First-principles data

## α-cristobalite SiO2(101) with 4.9 single silanols per nm², band of the symmetric C-H stretch of CH3 bonded to C (mixed with the symmetric C-H stretch of CH2 bonded to C and N; 2 modes per cell) at the reacting site after the step O-SiMe3* + SiH2(NEt2)2 → O-SiH2(NEt2)* + SiMe3(NEt2) (earlier: SiMe3(NMe2) binds at O-H and loses NMe2 as HNMe2), 1.6 nm² cell
GGA-PBEsol results
remark: not checked against measurements; the product may have lower forms
infrared intensity (per cell, field normal to the surface): 7.7 km/mol

## β-Si₃N₄(0001) with surface densities of 6.0 nm⁻² for NH₂ and 6.0 nm⁻² for NH, band of the twist of NH2 bonded to Hf and Si (mixed with the rock of NH2 bonded to Hf and Si; the lower in wavenumber of 2 such; one mode per cell) at the reacting site after the step N-HfCl2(NH2)* + NH3 → N-HfCl(NH2)2* + HCl (earlier: HfCl4 binds at N-H and loses Cl as HCl, then NH3 replaces the grafted group's Cl with NH2, releasing HCl), A_cell = 1.5 nm²
GGA-PBEsol results
remark: not checked against measurements; the product may have lower forms
infrared intensity (per cell, field normal to the surface): 0.0 km/mol

## amorphous InGaZnO4 with 6.9 OH per nm², band of the bend of OH bonded to Ga (mixed with the bend of OH bonded to two Zn; one mode per cell) at the reacting site before the step O-AlCl2* + H2O → O-AlCl(OH)* + HCl (earlier: AlCl3 monomer binds at O-H and loses Cl as HCl), 1.2 nm² cell
r2SCAN+rVV10 results
remark: not checked against measurements; one small patch, and a learned potential made the glass
infrared intensity (per cell, field normal to the surface): 0.2 km/mol

## (2×1) reconstruction of clean Si(001), band of the wag of GeH2 bonded to Ge (mixed with the rock of GeH2 bonded to Ge; the lower in wavenumber of 2 such; one mode per cell) at the reacting site after the step Ge2H6(g) → Ge2H5* + H* (at the two atoms of one dimer (bare Ge and bare Ge)), A_cell = 2.4 nm²
r2SCAN+rVV10 results
remark: not checked against measurements; the product may have lower forms
infrared intensity (per cell, field normal to the surface): 15 km/mol